First-principles data

CCSD(T)//ωB97X-D3(BJ) run on gas-phase ligand exchange Cu(Me-amd) + BH3 → CuH + BH2N(C(CH3)(NCH3))(CH3), Me-amd: N,N'-dimethylacetamidinate (remark: not checked against measurements; its basis overbinds saddles with such heavy atoms, so the barrier is probably too low) finished: 298 K enthalpy of the transition structure for elementary step 2 of 2 on the singlet PES relative to infinitely separated reactants = -235.3 kJ/mol
vdW-DF2 run on Zr(NMe2)4 adsorbed on bare Cu(111), coverage 0.67 per nm², intact (remark: the same calculation in r2SCAN+rVV10 missed its lab check) finished: energy of adsorption, negative when adsorption is favorable = -0.91 eV